Simulation summary

Q: What does r2SCAN give for BaB₂O₄ (Pbcn)?
A: The formation energy is -2.88 eV atom⁻¹.

Task: estimate the r2SCAN result for 2H-NbLiS₂.
Answer: formation energy -1.50 eV atom⁻¹